compound, system, method, remark, result
amorphous Al2O3 surface at a coverage of 7.2 OH per nm², "O atom (bonded to S) of intact adsorbed MeSO3H, adsorbed at an areal density of 0.90/nm²", r2SCAN ΔSCF on r2SCAN+rVV10 geometries, "not checked against measurements; one small patch, and a learned potential made the glass; the surface is metastable, as it has a lower form; at best metastable, as a reacted form is lower", "core-level O 1s binding-energy shift (relative to O bonded to S in gaseous MeSO3H, 1.43 Å from its heavy neighbour) -0.78 eV; initial-state part of the O 1s shift (relative to O bonded to S in gaseous MeSO3H, 1.43 Å from its heavy neighbour) 0.11 eV; final-state (screening) part of the O 1s shift (relative to O bonded to S in gaseous MeSO3H, 1.43 Å from its heavy neighbour) -0.89 eV"
amorphous HfO2 on amorphous In3GaZn2O8, O atom (bonded to 1 W at 1.78 Å and 1 Ga at 1.90 Å with an angle of 133°; bonded to the added W; 2.4 Å into the amorphous In3GaZn2O8 from the interface) at W on In's site with added H (charge +4; 4.5 Å into the amorphous In3GaZn2O8 from the interface) in a stack, HSE06 ΔSCF, atoms' shifts narrowly missed their lab check; one small model of the interface; includes a wider rearrangement of the stack, core-level O 1s binding-energy shift (relative to the mean line inside the amorphous In3GaZn2O8 without the defect) 1.71 eV
bare InP (110) substrate, "O atom (in O3Ru; bonded to Ru, and to P and In of the surface) of reacted RuO4 (split into O3Ru (on In and P) and O (on In and P)), adsorbed at an areal density of 0.68/nm²", HSE06 ΔSCF on r2SCAN+rVV10 geometries, not checked against measurements; other products may be lower, core-level O 1s binding-energy shift (relative to O bonded to Ru in gaseous RuO4) -2.92 eV
amorphous Ga-Zn oxide (Ga:Zn = 5:1), O atom (of those within 4 Å) whose 1s level changes most at an O vacancy holding one H (charge +1), HSE06 ΔSCF on r2SCAN geometries, "not checked against measurements; a learned potential made the glass; without the cell's charged background, about 0.2 eV higher per unit of positive charge; some sites include a lasting rearrangement of the glass", "core-level O 1s binding-energy shift (relative to its element's mean in the defect-free film, mean over 24 sites) 0.07 eV; core-level O 1s binding-energy shift (relative to its element's mean in the defect-free film, lowest of 24 sites) -1.29 eV; core-level O 1s binding-energy shift (relative to its element's mean in the defect-free film, highest of 24 sites) 1.12 eV; core-level O 1s binding-energy shift (relative to its element's mean in the defect-free film, mean over the 9 sites where it's bonded to 2 Ga and 1 Zn) -0.07 eV; core-level O 1s binding-energy shift (relative to its element's mean in the defect-free film, mean over the 12 sites where it's bonded to 3 Ga) 0.32 eV"
SiO2 on Si0.75Ge0.25(110) strained to Si, O atom (bonded to 1 P at 1.59 Å and 1 Si at 1.60 Å with an angle of 159°; bonded to the added P; 3.9 Å into the amorphous SiO2 from the interface) at a Si dangling bond (backed by three O) with P in place of the Si (charge 0; 4.3 Å into the amorphous SiO2 from the interface) in a stack, r2SCAN ΔSCF on HSE06 geometries, atoms' shifts narrowly missed their lab check; one small model of the interface, core-level O 1s binding-energy shift (relative to the same atom without the defect) 0.01 eV
clean Mo(110) surface, "O atom (bonded to C and Hf) of intact adsorbed Hf(OtBu)4, adsorbed at an areal density of 0.65/nm²", PBEsol ΔSCF on r2SCAN+rVV10 geometries, not checked against measurements, "core-level O 1s binding-energy shift (relative to O bonded to C and Hf in gaseous Hf(OtBu)4, after adding the adsorbate-free surface's work function) -0.42 eV"
amorphous Al2O3/amorphous SiO2 heterostructure, O atom (bonded to 1 Si at 1.70 Å and 2 Al at 1.85 to 1.94 Å; 4.7 Å from the defect's centre; 0.8 Å into the amorphous Al2O3 from the interface) at an O vacancy (charge +2; 2.6 Å into the amorphous Al2O3 from the interface) in a stack, PBEsol ΔSCF on HSE06 geometries, atoms' shifts narrowly missed their lab check; one small model of the interface, core-level O 1s binding-energy shift (relative to the mean line inside the amorphous Al2O3 without the defect) 2.23 eV; initial-state part of the O 1s shift (relative to the mean line inside the amorphous Al2O3 without the defect) 2.19 eV; final-state (screening) part of the O 1s shift (relative to the mean line inside the amorphous Al2O3 without the defect) 0.04 eV
nitrided SiO2 film on a 4H-SiC(11-20) substrate, O atom (bonded to 2 Si at 1.64 Å with an angle of 122°; 6.2 Å from the defect's centre; 3.8 Å into the amorphous SiO2 from the interface) at interstitial H (charge +1; 0.1 Å into the amorphous SiO2 from the interface) in a stack, PBEsol ΔSCF on HSE06 geometries, atoms' shifts narrowly missed their lab check; one small model of the interface, core-level O 1s binding-energy shift (relative to the mean line inside the amorphous SiO2 without the defect) 0.45 eV; initial-state part of the O 1s shift (relative to the mean line inside the amorphous SiO2 without the defect) 0.47 eV; final-state (screening) part of the O 1s shift (relative to the mean line inside the amorphous SiO2 without the defect) -0.02 eV
amorphous HfO2/amorphous SiO2 heterostructure, O atom (bonded to 1 H at 0.97 Å and 3 Hf at 2.18 to 2.33 Å; bonded to the added H; 3.2 Å into the amorphous HfO2 from the interface) at interstitial H (charge +1; 4.0 Å into the amorphous HfO2 from the interface) in a stack, r2SCAN ΔSCF on HSE06 geometries, atoms' shifts narrowly missed their lab check; one small model of the interface; includes a wider rearrangement of the stack, core-level O 1s binding-energy shift (relative to the same atom without the defect) 2.32 eV
rutile TiO2, "Pt on the Ti site (Pt_Ti), charge 0, atom: O with 2 Ti at 1.95 to 1.96 Å and 1 Pt at 1.98 Å, 2.0 Å from the defect", PBEsol ΔSCF on r2SCAN geometries, such values missed their lab check, core-level O 1s binding-energy shift (relative to the perfect crystal) 0.42 eV
a-In–Ga–Zn–O with cation ratio In:Ga:Zn = 2:3:1, "O atom (neighbours Ga at 1.82 Å (which has 4 O), Ga at 1.85 Å (5 O), In at 2.22 Å (6 O)), defect-free, melt-quenched sample 3", r2SCAN ΔSCF, not checked against measurements; a learned potential made the glass, core-level O 1s binding-energy shift (relative to its element's mean in the defect-free film) -0.25 eV
HfO2/SiO2 on s-Si0.5Ge0.5(001) (pseudomorphic to Si), O atom (bonded to 2 Si at 1.61 Å with an angle of 146°; 2.5 Å into the amorphous SiO2 from the Si0.5Ge0.5/SiO2 interface at the channel's upper face) in a stack, HSE06 ΔSCF, atoms' shifts narrowly missed their lab check; one small model of the interface; the alloy is an ordered stand-in, core-level O 1s binding-energy shift (relative to the mean line inside the amorphous SiO2 on the channel's upper face) -0.04 eV
"β-Si3N4(0001) (6.0 NH2/nm², 6.0 NH/nm²)", "O atom (in a molecule with no bond to the surface; bonded to H and C; accepting an H bond from N, donating an H bond to N) of intact adsorbed EtCOOH, adsorbed at an areal density of 0.67/nm²", HSE06 ΔSCF on r2SCAN+rVV10 geometries, not checked against measurements, core-level O 1s binding-energy shift (relative to O bonded to H and C in gaseous EtCOOH) -3.34 eV
amorphous HfO2 on amorphous InGaZn4O7, O atom (bonded to 1 Ga at 1.88 Å and 3 Zn at 2.02 to 2.17 Å; 5.0 Å from the defect's centre; 5.8 Å into the amorphous InGaZn4O7 from the other interface) at an O vacancy (charge 0; 5.5 Å into the amorphous InGaZn4O7 from the interface) in a stack, HSE06 ΔSCF, atoms' shifts narrowly missed their lab check; one small model of the interface, core-level O 1s binding-energy shift (relative to the same atom without the defect) 0.27 eV
amorphous HfO2 on single-layer WS2, O atom (bonded to 3 Hf at 2.01 to 2.17 Å; 2.5 Å from the defect's centre; 4.1 Å into the amorphous HfO2 from the interface) at an O vacancy (charge 0; 3.2 Å into the amorphous HfO2 from the interface) in a stack, r2SCAN ΔSCF on HSE06+D3(BJ) geometries, atoms' shifts narrowly missed their lab check; one small model of the interface, core-level O 1s binding-energy shift (relative to the same atom without the defect) 0.06 eV
SiO2/Si(001) stack compressed biaxially by 1.5%, O atom (bonded to 2 Si at 1.62 to 1.64 Å with an angle of 131°; 2.5 Å from the defect's centre; 2.9 Å into the amorphous SiO2 from the interface) at an O vacancy (charge 0; 2.7 Å into the amorphous SiO2 from the interface) in a stack, HSE06 ΔSCF, atoms' shifts narrowly missed their lab check; one small model of the interface, core-level O 1s binding-energy shift (relative to the mean line inside the amorphous SiO2 without the defect) -0.53 eV